* BaGa2Sn6 (P4/mmm): r2SCAN mean Bader charge (Ba) 1.23 e, mean Bader charge (Ga) -0.37 e, mean Bader charge (Sn) -0.08 e
* RuAl5 (I4/mcm): r2SCAN mean Bader charge (Ru) -5.36 e, mean Bader charge (Al) 1.07 e
* Ce2SeCl2F2 (R-3m): r2SCAN+rVV10 mean Bader charge (Ce) 2.13 e, mean Bader charge (Se) -1.22 e, mean Bader charge (Cl) -0.71 e, mean Bader charge (F) -0.81 e
* La4RhSn8 (Pmm2): r2SCAN mean Bader charge (La) 1.42 e, mean Bader charge (Rh) -1.12 e, mean Bader charge (Sn) -0.57 e
* K4GeSiSe6 (P1): r2SCAN+rVV10 mean Bader charge (K) 0.82 e, mean Bader charge (Ge) 1.04 e, mean Bader charge (Si) 2.22 e, mean Bader charge (Se) -1.09 e
* C16H17AlBrNS (P-1): r2SCAN+rVV10 mean Bader charge (N) -1.44 e, mean Bader charge (H) 0.03 e, mean Bader charge (Al) 2.39 e, mean Bader charge (C) -0.10 e, mean Bader charge (S) 0.32 e, mean Bader charge (Br) -0.06 e
* Sc4ZrN5 (Immm): r2SCAN mean Bader charge (Sc) 1.84 e, mean Bader charge (Zr) 2.18 e, mean Bader charge (N) -1.91 e
* La2RuZn2 (C2/m): r2SCAN mean Bader charge (La) 1.23 e, mean Bader charge (Ru) -1.29 e, mean Bader charge (Zn) -0.59 e
* C24H22Cl6N6O4Zn (C2): r2SCAN+rVV10 mean Bader charge (Zn) 1.21 e, mean Bader charge (C) 0.39 e, mean Bader charge (O) -1.10 e, mean Bader charge (N) -0.99 e, mean Bader charge (H) 0.09 e, mean Bader charge (Cl) -0.39 e
* TiTaCo (Fmmm): r2SCAN mean Bader charge (Ti) 1.18 e, mean Bader charge (Ta) 0.30 e, mean Bader charge (Co) -1.47 e
* AlVO4 (P-1): r2SCAN mean Bader charge (Al) 2.60 e, mean Bader charge (V) 2.32 e, mean Bader charge (O) -1.23 e
* La2Ni3PtP4 (P-4m2): r2SCAN mean Bader charge (La) 1.59 e, mean Bader charge (Ni) 0.00 e, mean Bader charge (Pt) -0.66 e, mean Bader charge (P) -0.63 e